DFT results

According to HSE06 (relaxed in HSE06) + transition-state theory with r2SCAN prefactors, interstitial H in amorphous In-Zn oxide (In:Zn = 2:1) (mean over samples) (remark: a learned potential made the glass; the activation energy is too high, to judge by measurements) has a log10 of the defect's diffusivity in cm²/s (at 100 °C, Fermi level at the conduction band minimum, with trapping at charge -1) of -18.8, a log10 of the defect's diffusivity in cm²/s (at 200 °C, Fermi level at the conduction band minimum, with trapping at charge -1) of -15.1, a log10 of the defect's diffusivity in cm²/s (at 300 °C, Fermi level at the conduction band minimum, with trapping at charge -1) of -12.7 and a log10 of the defect's diffusivity in cm²/s (at 400 °C, Fermi level at the conduction band minimum, with trapping at charge -1) of -11.0. According to HSE06 + transition-state theory with r2SCAN prefactors, interstitial hydrogen in amorphous gallium zinc oxide (Ga:Zn = 1:1) (162-atom supercell, sample 5) (remark: a learned potential made the glass; the activation energy is too high, to judge by measurements) has a log10 of the defect's diffusivity in cm²/s (at 100 °C, Fermi level at the conduction band minimum, with trapping at charge -1) of -15.4, a log10 of the defect's diffusivity in cm²/s (at 200 °C, Fermi level at the conduction band minimum, with trapping at charge -1) of -12.6, a log10 of the defect's diffusivity in cm²/s (at 300 °C, Fermi level at the conduction band minimum, with trapping at charge -1) of -10.8 and a log10 of the defect's diffusivity in cm²/s (at 400 °C, Fermi level at the conduction band minimum, with trapping at charge -1) of -9.5. At the HSE06 (relaxed in HSE06) + transition-state theory with r2SCAN prefactors level, an O vacancy in amorphous Ga2O3 (180-atom sample no. 2) (remark: a learned potential made the glass; not checked against measurements) shows a log10 of the defect's diffusivity in cm²/s (at 100 °C, Fermi level at the conduction band minimum, with trapping at charge 0) of -34.3, a log10 of the defect's diffusivity in cm²/s (at 200 °C, Fermi level at the conduction band minimum, with trapping at charge 0) of -27.2, a log10 of the defect's diffusivity in cm²/s (at 300 °C, Fermi level at the conduction band minimum, with trapping at charge 0) of -22.6 and a log10 of the defect's diffusivity in cm²/s (at 400 °C, Fermi level at the conduction band minimum, with trapping at charge 0) of -19.3. At the r2SCAN + transition-state theory level, an O vacancy in amorphous In-Ga-Zn oxide (In:Ga:Zn = 1:1:2) (162-atom sample no. 7) (remark: a learned potential made the glass; not checked against measurements; corrected for the glass's own relaxation) shows a log10 of the defect's diffusivity in cm²/s (charge +2, at 100 °C) of -20.5, a log10 of the defect's diffusivity in cm²/s (charge +2, at 200 °C) of -16.6, a log10 of the defect's diffusivity in cm²/s (charge +2, at 300 °C) of -14.1 and a log10 of the defect's diffusivity in cm²/s (charge +2, at 400 °C) of -12.4. According to HSE06 + transition-state theory with r2SCAN prefactors, oxygen vacancy in amorphous indium–gallium–zinc oxide (In:Ga:Zn atomic ratio 2:1:1) (171-atom supercell, sample 8) (remark: a learned potential made the glass; not checked against measurements) has a log10 of the defect's diffusivity in cm²/s (at 100 °C, Fermi level at the conduction band minimum, with trapping at charge 0) of -23.5, a log10 of the defect's diffusivity in cm²/s (at 200 °C, Fermi level at the conduction band minimum, with trapping at charge 0) of -19.0 and a log10 of the defect's diffusivity in cm²/s (at 300 °C, Fermi level at the conduction band minimum, with trapping at charge 0) of -16.0. According to HISS + transition-state theory with r2SCAN prefactors, an O vacancy in amorphous In-Zn oxide (In:Zn = 1:2) (156-atom sample no. 6) (remark: a learned potential made the glass; not checked against measurements; the highest saddle's energy is only estimated) has a log10 of the defect's diffusivity in cm²/s (charge +2, at 100 °C) of -20.9, a log10 of the defect's diffusivity in cm²/s (charge +2, at 200 °C) of -16.3, a log10 of the defect's diffusivity in cm²/s (charge +2, at 300 °C) of -13.4 and a log10 of the defect's diffusivity in cm²/s (charge +2, at 400 °C) of -11.3. According to HSE06 (relaxed in HSE06) + transition-state theory with r2SCAN prefactors, an O vacancy in amorphous InGaZnO4 of low density (5.24 g/cm³) (168-atom sample no. 7) (remark: a learned potential made the glass; not checked against measurements; corrected for the glass's own relaxation; a lower path may be missing) has a log10 of the defect's diffusivity in cm²/s (at 100 °C, Fermi level at the conduction band minimum, with trapping at charge 0) of -25.0, a log10 of the defect's diffusivity in cm²/s (at 200 °C, Fermi level at the conduction band minimum, with trapping at charge 0) of -19.7, a log10 of the defect's diffusivity in cm²/s (at 300 °C, Fermi level at the conduction band minimum, with trapping at charge 0) of -16.3 and a log10 of the defect's diffusivity in cm²/s (at 400 °C, Fermi level at the conduction band minimum, with trapping at charge 0) of -13.9. According to HSE06 (relaxed in HSE06) + transition-state theory with r2SCAN prefactors, interstitial hydrogen in amorphous indium gallium oxide (In:Ga = 1:5) (180-atom supercell, sample 8) (remark: a learned potential made the glass; the activation energy is too high, to judge by measurements) has a log10 of the defect's diffusivity in cm²/s (at 100 °C, Fermi level at the conduction band minimum, with trapping at charge -1) of -18.3, a log10 of the defect's diffusivity in cm²/s (at 200 °C, Fermi level at the conduction band minimum, with trapping at charge -1) of -14.5, a log10 of the defect's diffusivity in cm²/s (at 300 °C, Fermi level at the conduction band minimum, with trapping at charge -1) of -12.1 and a log10 of the defect's diffusivity in cm²/s (at 400 °C, Fermi level at the conduction band minimum, with trapping at charge -1) of -10.5. At the HISS + transition-state theory with r2SCAN prefactors level, interstitial H in amorphous In-Ga oxide (In:Ga = 3:1) (mean over samples) (remark: a learned potential made the glass; the activation energy is too high, to judge by measurements) shows a log10 of the defect's diffusivity in cm²/s (charge +1, at 100 °C) of -18.8, a log10 of the defect's diffusivity in cm²/s (charge +1, at 200 °C) of -15.1, a log10 of the defect's diffusivity in cm²/s (charge +1, at 300 °C) of -12.7 and a log10 of the defect's diffusivity in cm²/s (charge +1, at 400 °C) of -11.0. At the DD-PBE0 + transition-state theory with r2SCAN prefactors level, interstitial H in a non-crystalline In-Ga-Zn mixed oxide (In:Ga:Zn = 3:1:1 by moles of metal) (168-atom supercell, sample 1) (remark: a learned potential made the glass; the activation energy is too high, to judge by measurements) shows a log10 of the defect's diffusivity in cm²/s (charge +1, at 100 °C) of -18.2, a log10 of the defect's diffusivity in cm²/s (charge +1, at 200 °C) of -14.6, a log10 of the defect's diffusivity in cm²/s (charge +1, at 300 °C) of -12.3 and a log10 of the defect's diffusivity in cm²/s (charge +1, at 400 °C) of -10.7. At the HSE06 + transition-state theory with r2SCAN prefactors level, an O vacancy in amorphous In-Ga-Zn oxide (In:Ga:Zn = 1:1:4) (156-atom sample no. 5) (remark: a learned potential made the glass; not checked against measurements; corrected for the glass's own relaxation) shows a log10 of the defect's diffusivity in cm²/s (charge +2, at 100 °C) of -20.1, a log10 of the defect's diffusivity in cm²/s (charge +2, at 200 °C) of -16.1, a log10 of the defect's diffusivity in cm²/s (charge +2, at 300 °C) of -13.5 and a log10 of the defect's diffusivity in cm²/s (charge +2, at 400 °C) of -11.7. At the DD-PBE0 + transition-state theory with r2SCAN prefactors level, oxygen vacancy in amorphous indium–gallium–zinc oxide (In:Ga:Zn atomic ratio 1:2:1) (171-atom supercell, sample 4) (remark: a learned potential made the glass; not checked against measurements; corrected for the glass's own relaxation) shows a log10 of the defect's diffusivity in cm²/s (charge +2, at 100 °C) of -27.6, a log10 of the defect's diffusivity in cm²/s (charge +2, at 200 °C) of -22.1, a log10 of the defect's diffusivity in cm²/s (charge +2, at 300 °C) of -18.5 and a log10 of the defect's diffusivity in cm²/s (charge +2, at 400 °C) of -15.9. According to HSE06 + transition-state theory with r2SCAN prefactors, interstitial hydrogen in amorphous indium zinc oxide (In:Zn = 1:5) (150-atom supercell, sample 6) (remark: a learned potential made the glass; the activation energy is too high, to judge by measurements; the highest saddle's energy is only estimated) has a log10 of the defect's diffusivity in cm²/s (charge +1, at 100 °C) of -14.4, a log10 of the defect's diffusivity in cm²/s (charge +1, at 200 °C) of -11.7, a log10 of the defect's diffusivity in cm²/s (charge +1, at 300 °C) of -10.1 and a log10 of the defect's diffusivity in cm²/s (charge +1, at 400 °C) of -8.9. According to HISS + transition-state theory with r2SCAN prefactors, oxygen vacancy in amorphous indium–gallium–zinc oxide (In:Ga:Zn atomic ratio 4:2:3) (168-atom supercell, sample 4) (remark: a learned potential made the glass; not checked against measurements) has a log10 of the defect's diffusivity in cm²/s (charge +2, at 100 °C) of -19.4, a log10 of the defect's diffusivity in cm²/s (charge +2, at 200 °C) of -15.7, a log10 of the defect's diffusivity in cm²/s (charge +2, at 300 °C) of -13.2 and a log10 of the defect's diffusivity in cm²/s (charge +2, at 400 °C) of -11.5. At the HSE06 (relaxed in HSE06) + transition-state theory with r2SCAN prefactors level, oxygen vacancy in amorphous indium–gallium–zinc oxide (In:Ga:Zn atomic ratio 2:1:2) (161-atom supercell, sample 1) (remark: a learned potential made the glass; not checked against measurements; corrected for the glass's own relaxation) shows a log10 of the defect's diffusivity in cm²/s (charge +2, at 100 °C) of -18.5, a log10 of the defect's diffusivity in cm²/s (charge +2, at 200 °C) of -15.1, a log10 of the defect's diffusivity in cm²/s (charge +2, at 300 °C) of -12.9 and a log10 of the defect's diffusivity in cm²/s (charge +2, at 400 °C) of -11.3. According to HSE06 (relaxed in HSE06) + transition-state theory with r2SCAN prefactors, missing oxygen atom in amorphous Ga-Zn oxide with an Ga-to-Zn atomic ratio of 1:5 (150-atom supercell, sample 3) (remark: a learned potential made the glass; not checked against measurements) has a log10 of the defect's diffusivity in cm²/s (at 100 °C, Fermi level at the conduction band minimum, with trapping at charge 0) of -33.0, a log10 of the defect's diffusivity in cm²/s (at 200 °C, Fermi level at the conduction band minimum, with trapping at charge 0) of -26.4, a log10 of the defect's diffusivity in cm²/s (at 300 °C, Fermi level at the conduction band minimum, with trapping at charge 0) of -22.2 and a log10 of the defect's diffusivity in cm²/s (at 400 °C, Fermi level at the conduction band minimum, with trapping at charge 0) of -19.2.